Calculated properties

## thiourea (CH4N2S) phase VI (Pnma), at 1.5 GPa
HSE06+D3 results
atomic volume: 9.7 A^3/atom

## monoclinic Ni6Mn5Fe (#12)
GGA-PBEsol results
remark: doubtful
atomic volume: 10.7 A^3/atom